{"compound": "gaseous CoBr3", "system": "name: cobalt tribromide", "method": "r2SCAN-D4//ωB97X-D3(BJ)", "remark": "the triplet is spin-contaminated, so the true gap may differ much", "spin-state splitting E_triplet − E_quintet (no ZPE) [eV]": 0.98}
{"compound": "zincite (OZn)", "system": "copper atom occupying a zinc lattice site complexed with a hydrogen interstitial, charge 0, atom: O with 1 H at 0.99 Å and 3 Zn at 2.03 to 2.04 Å, 1.0 Å from the defect", "method": "r²SCAN", "ground-state Bader charge of O [e]": -1.28, "shift in the QTAIM atomic charge of O from its value in the defect-free crystal [e]": -0.01}
{"compound": "CH3N(CH2)CH3 adsorbed on Ni-terminated δ-Ni2Si(100) (axes b < a < c)", "method": "rev-vdW-DF2", "remark": "this method missed its lab check", "E_f [CH4(g)/NH3(g)/H2(g) reference] [eV]": 1.88}
{"compound": "amorphous SiO2 with 2.1 OSiMe3 and 2.1 OH per nm²", "system": "O atom (in O4Ru; bonded to Ru; one of 2 alike) of reacted RuO4 (turned into CH3O4Ru (with CH3 from the slab, on Si)), adsorption density 0.69 nm⁻²", "method": "r2SCAN+rVV10", "remark": "one small patch, and a learned potential made the glass; the surface is metastable, as it has a lower form; other products may be lower", "r(O-Ru) [Å]": 1.68, "height above the topmost non-hydrogen atom of the adsorbate-free surface [Å]": -0.2}
{"compound": "gaseous pivalic acid (tBuCOOH)", "system": "O atom (bonded to H and C), gas phase, single molecule", "method": "r2SCAN+rVV10", "r(O-H) [Å]": 0.97, "r(O-C) [Å]": 1.36}
{"compound": "gaseous PO(OMe)2⁻", "system": "singlet, anion of: dimethoxooxophosphorus", "method": "ωB97X-D3(BJ)", "Hirshfeld charge q(P) [e]": 0.11, "charge from Hirshfeld population analysis on the lone O bound to the central P [e]": -0.51, "minimum Hirshfeld fragment charge q(OMe) of one methoxo ligand [e]": -0.30, "maximum methoxo ligand charge (Hirshfeld) [e]": -0.29}
{"compound": "gaseous Zn(allyl)2", "system": "name: bis(allyl)zinc", "method": "ωB97M-V//ωB97X-D3(BJ)", "remark": "not checked against measurements", "IE_v [eV]": 8.12, "first adiabatic ionization energy [eV]": 7.67, "adiabatic electron affinity (rearranged anion) [eV]": 0.02, "VDE (rearranged anion) [eV]": 0.77}
{"compound": "amorphous Ga-Zn oxide (Ga:Zn = 5:1)", "system": "O atom (bonded to 2 Ga and 1 Zn; 3.10 Å from the defect) at an O vacancy (charge +2; the missing O was bonded to 1 Ga and 2 Zn; nearest metals Ga at 2.3 Å, Zn at 2.9 Å, Ga at 2.9 Å, Zn at 2.9 Å and Ga at 3.3 Å)", "method": "r²SCAN", "remark": "not checked against measurements; a learned potential made the glass; without the cell's charged background, about 0.2 eV higher per unit of positive charge; with the core hole its sign may differ", "initial-state ΔBE(O 1s) vs. the O mean in the defect-free film [eV]": 0.28, "defect-induced initial-state shift in the O 1s binding energy of the same atom [eV]": 0.29}